First-principles data

V2CP2 (C2/m, monoclinic)
functional: r²SCAN+D3(BJ)
lowest q = 0 optical phonon frequency ν_opt (minus sign if imaginary): 155.7 1/cm

BiF3 (bismuth trifluoride) (Cmcm, orthorhombic)
functional: rVV10
lowest q = 0 optical phonon frequency ν_opt (minus sign if imaginary): 44.44 1/cm

ordered MgS0.5Se0.5 (R-3m, rhombohedral), (0001) in-plane biaxial strain of +1%, no out-of-plane cell relaxation
functional: PET-OMAD-S+D3(BJ) (machine-learned potential)
lowest q = 0 optical phonon frequency ν_opt (minus sign if imaginary): 138.2 1/cm

La2PtNiB2N2 (P-4m2, tetragonal)
functional: DFT-PBEsol
lowest q = 0 optical phonon frequency ν_opt (minus sign if imaginary): 107.0 1/cm
phonon-limited in-plane resistivity ρab at room temperature: 26.62 micro-ohm cm
c-axis electron-phonon resistivity at room temperature: 28.84 micro-ohm cm
λep: 0.582
average distance an electron travels between collisions at room temperature: 5.401 nm